First-principles data

| Compound | Symmetry | System | Functional | Result |
|---|---|---|---|---|
| GeSe | - | two-dimensional crystal, +1.5% biaxial strain in its plane | PBE | energy relative to the unstrained cell 2.913 meV/atom; mean in-plane stress, positive in tension 0.669 N/m |
| Ti₃Ta₄C₇ | No. 8 | -3% biaxial strain in the (001) plane | SevenNet-0 (machine-learned potential) | energy relative to the unstrained cell 28.83 meV/atom; mean in-plane stress, positive in tension -14.92 GPa |